RPBE//r2SCAN+rVV10 run on Cu(111) with 1.1 H per nm² on its terrace, etch step *Cu + *H → CuH(g) (the Cu is an adatom, and takes H from the terrace), 0.88 nm² cell (remark: not checked against measurements; a higher saddle may lie on the way) finished: activation barrier = 0.24 eV, overall barrier (largest rise from any state to a later one, desorption included) = 1.77 eV
HSE06-D3(BJ)//r2SCAN+rVV10 run on dimerized (100) face of Si0.5Ge0.5 (2×1 reconstruction, every dimer atom singly H-terminated), reaction Ge-H* + SiH3Me → Ge-SiH2Me* + H2 (SiH3Me = methylsilane), 1.22 nm² supercell (remark: r2SCAN+rVV10 missed its lab check on barriers; one random arrangement of the alloy) finished: activation barrier (from the adsorbed state) = 1.96 eV, transition-state energy (relative to the separated reactants) = 1.58 eV
HSE06-D3(BJ)//r2SCAN+rVV10 with a ωB97M-V cluster correction run on a-SiO2 with 4.1 F atoms/nm², etch step (*O)SiF3 + CH3F(g) → *OCH3 + SiF4(g) (CH3F breaking the last Si-O back bond; once the site has reacted with 1 HF), Si site with initial Si-F bond lengths of 1.56, 1.57 and 1.57 Å and Si-O of 1.61 Å, cleavage of the 1.61 Å bond, 1.45 nm² surface cell (remark: r2SCAN+rVV10 missed its lab check on barriers; one patch of a glass that a learned potential made; one site of one small amorphous model; the surface is metastable, as it has a lower form) finished: activation barrier (from the adsorbed state) = 2.40 eV, transition-state energy (relative to the separated reactants) = 2.23 eV, reverse barrier (from the adsorbed products) = 2.65 eV, overall barrier (largest rise from any state to a later one, desorption included) = 2.40 eV
ωB97M-V//r2SCAN+rVV10 run on a-Si3N4 surface bearing 4.3 NH2 groups and 4.3 NH groups per nm², reaction NH2* + CF3C2H4SH → C3H4F3S* + NH3, 1.16 nm² supercell (remark: r2SCAN+rVV10 missed its lab check on barriers; its edge-sharing tetrahedra may be unusually reactive; one patch of a glass that a learned potential made; the slab has a lower form) finished: activation barrier (from the adsorbed state) = 0.95 eV, transition-state energy (relative to the separated reactants) = 0.17 eV
RPBE//r2SCAN+rVV10 run on (2×1)-reconstructed Si(100) carrying one Cl on every dimer atom, etch step Cl2(g) → Cl (held as an anion, near the surface but with no covalent bond to it) + Cl (on the site's own Si and its neighbour Ge), with the surface's Si-Ge (the named bond) parted (the first reaction of Cl2 near the Si-Ge dimer bond of (*Ge)2(*GeCl)SiCl; Ge in place of three of the site's Si neighbours), 1.18 nm² surface cell (remark: r2SCAN+rVV10 missed its lab check on barriers; another bond may react more easily) finished: activation barrier (from the adsorbed state) = 1.09 eV, transition-state energy (relative to the separated reactants) = 1.21 eV, reverse barrier = 0.35 eV, overall barrier (largest rise from any state to a later one) = 1.21 eV
r2SCAN+rVV10 run on otherwise H-covered 4H-SiC(0001), reaction SiH2(g) → SiH2* (addition to dangling bonds; the Si atom bridges the two sites) at two neighbouring top atoms (bare Si and bare Si), 0.98 nm² cell (remark: this method missed its lab check on barriers; a spin crossing wasn't calculated; no saddle was found) finished: activation barrier (from the start of the path) = 0.00 eV
ωB97M-V//r2SCAN+rVV10 with a CCSD(T) cluster correction run on Ge(001)-(2×1):Cl, reaction GeH4(g) + Cl* → H* + GeH3Cl(g) (exchange with a surface group; the two bonds swap partners) at a surface Ge atom, 2.56 nm² surface cell (remark: not checked against measurements) finished: activation barrier (from the adsorbed state) = 1.36 eV, transition-state energy (relative to the separated reactants) = 1.21 eV, reverse barrier (from the adsorbed products) = 1.61 eV, overall barrier (largest rise from any state to a later one, desorption included) = 1.36 eV
ωB97M-V//r2SCAN+rVV10 run on hydroxylated monoclinic ZrO2(-111) surface with a bridging OH density of 4.5 nm⁻², reaction O-Zr(NMe2)3* → O-Zr(NMe2)(NMeCH2)* + HNMe2 (hydrogen transfer between ligands; following O-H* + Zr(NMe2)4 → O-Zr(NMe2)3* + HNMe2; the grafted Zr is bonded to two O of the surface), 1.33 nm² surface cell (remark: not checked against measurements) finished: activation barrier = 1.77 eV, reverse barrier (from the adsorbed products) = 0.80 eV, overall barrier (largest rise from any state to a later one, desorption included) = 2.25 eV
rev-vdW-DF2//r2SCAN+rVV10 run on CaF2(111), ligand transfer F* + SiCl4 → Cl* + SiFCl3, which hands Cl to a top Ca atom (originally bonded to 7 F), 1.52 nm² cell (remark: r2SCAN+rVV10 missed its lab check on barriers; this method's largest rise lies between other states) finished: activation barrier (from the adsorbed state) = 0.39 eV, transition-state energy (relative to the separated reactants) = 0.11 eV, reverse barrier (from an intermediate) = 1.06 eV, overall barrier (largest rise from any state to a later one, desorption included) = 0.49 eV
rev-vdW-DF2//r2SCAN+rVV10 run on a-HfO2 with a surface OH coverage of 6.7 per nm², reaction O-H* + Hf(NEtMe)4 → O-Hf(NEtMe)3* + HNEtMe (Hf(NEtMe)4 = tetrakis(ethylmethylamido)hafnium) at a full inhibitor layer of (dimethylamino)trimethylsilane (bound by SiMe3(NMe2) + H* → SiC3H9* + C2H7N; 2.5 per nm²), less one molecule per cell,, 1.19 nm² supercell (remark: not checked against measurements; crowded by its periodic images; one patch of a glass that a learned potential made; the top may be a constrained point on the way into the layer) finished: activation barrier (from the adsorbed state) = 0.90 eV
RPBE//r2SCAN+rVV10 run on pristine Mo(110), reaction HCOOH → CHO2* + H* (by C-H scission), 1.12 nm² supercell (remark: r2SCAN+rVV10 missed its lab check on barriers) finished: activation barrier (from the adsorbed state) = 0.29 eV, transition-state energy (relative to the separated reactants) = -0.37 eV
HSE06-D3(BJ)//r2SCAN+rVV10 run on a-TiO2 with a surface OH coverage of 4.1 per nm², reaction O-H* + Ru(C6H6)(chd) → O-Ru(C6H6)(chd·H)* (Ru(C6H6)(chd) = (benzene)(1,3-cyclohexadiene)ruthenium), 1.46 nm² supercell (remark: r2SCAN+rVV10 missed its lab check on barriers; a lower path may exist; one patch of a glass that a learned potential made) finished: activation barrier (from the adsorbed state) = 0.52 eV, transition-state energy (relative to the separated reactants) = -0.79 eV
r2SCAN+rVV10 run on hydrogenated a-SiCN containing 21 atom % H (Si46N32C26H28 supercell), reaction Si-N + NH3 → Si-NH2 + H-N of one molecule with one Si-N bond, for cleavage of one typical 1.73 Å bond between the Si under attack (bound to 1 H, 2 N, 1 C) and the departing N (bound to 3 Si, at 123° and 126° to that bond) (remark: barely checked against measurements; the glass is a bond-switching model; other bonds change too; this glass's gap and easiest reactions may be those of defects; probably about 0.2 eV too low, to judge by coupled cluster on molecules; includes the molecule's move from another atom, where it may react more easily; the attacked bond doesn't fully break) finished: activation barrier (from the molecule's lowest state beside the bond) = 1.01 eV
rev-vdW-DF2//r2SCAN+rVV10 run on pristine Ru(0001), reaction SiMe2(NMe2)2 → C6H17N2Si* + H* (by C-H scission; SiMe2(NMe2)2 = bis(dimethylamino)dimethylsilane), 1.01 nm² supercell (remark: r2SCAN+rVV10 missed its lab check on barriers) finished: activation barrier (from the adsorbed state) = 0.26 eV, transition-state energy (relative to the separated reactants) = -1.37 eV
RPBE//r2SCAN+rVV10 run on TiN (100), bare, reaction C5H7O2* + H2 → Hacac + H* at a full inhibitor layer of acetylacetone (enol) (bound by Hacac → C5H7O2* + ½ H2; 3.4 per nm²), 1.78 nm² supercell (remark: r2SCAN+rVV10 missed its lab check on layers' densities and losses) finished: activation barrier (from the adsorbed state) = 1.43 eV, transition-state energy (relative to the separated reactants) = 1.65 eV, reaction energy (from the separated reactants to the adsorbed products) = 1.68 eV, reaction energy (from the separated reactants to the separated products) = -0.13 eV, desorption energy of the gaseous product = -1.80 eV
RPBE//r2SCAN+rVV10 run on pristine Co(0001), reaction MoO2Br2 → MoO2Br* + Br*, 0.84 nm² supercell (remark: r2SCAN+rVV10 missed its lab check on barriers; the adsorbed molecule has a nearly broken bond) finished: activation barrier (from the adsorbed state) = -0.07 eV